{"compound": "elementary step Al(CH₃)₃* → Al(CH₃)₂* + CH₃* on NiAl(110) (Al/Ni termination) precovered with 3.7 Cp per nm²", "system": "1.64 nm² of surface per periodic cell", "method": "RPBE//rev-vdW-DF2", "remark": "this method puts whole depositions too far uphill; it may split as it lands; an adsorbed state may be short-lived", "reaction energy (each species adsorbed separately) [eV]": 0.98}
{"compound": "Cd-Te bond breaking by HCl(aq) in CdTe modeled as a Cd(OH)(H₂O)₂-TeH cluster", "system": "microsolvated by 3 additional H2O, c(preassociated etchant) = 1 mol/L, entering ligand first adds to the metal center", "method": "ωB97M-V/SMD//B3LYP-D4", "remark": "this method missed its lab check; the metal has fewer neighbors than in many solids, so may react far more easily than its film; the metal may hold too few waters; ωB97M-V's barriers on metals are below measured ones", "gas-phase electronic part of the Gibbs energy barrier at 25 °C [kJ/mol]": 109.8, "continuum solvation part of the Gibbs energy barrier at 25 °C [kJ/mol]": -46.3, "zero-point part of the Gibbs energy barrier at 25 °C [kJ/mol]": -5.8, "thermal enthalpy part of the Gibbs energy barrier at 25 °C [kJ/mol]": 0.4, "entropic (-TΔS) part of the Gibbs energy barrier at 25 °C [kJ/mol]": -1.1}